Crystal & Space group & Functional & Remark & Formation energy [eV/atom] \\
\hline
Zn4Cd2Te5Se & Cm & BLYP & doubtful: it includes the strain energy of another functional's geometry & -0.54 \\
monoclinic ZrSnS$_4$ & P2/m & SOGGA & doubtful: it includes the strain energy of another functional's geometry & -0.93 \\